1. polar orthorhombic (Pca21) ZrO2 with Gd on 12.5% of the cation sites, Ge on 6.25% of the cation sites and compensating vacancies on 3.12% of the O sites, stress-free, one quasi-random Zr26Gd4Ge2O62 cell: GGA-PBEsol (remark: the polar phase is strongly distorted) ε_r^S (static, mean) 34.2, ε_a at fixed strain (static, long axis) 23.1, clamped static relative permittivity along b 30.4, static relative permittivity ε_r along the polar c-axis at constant strain 49.1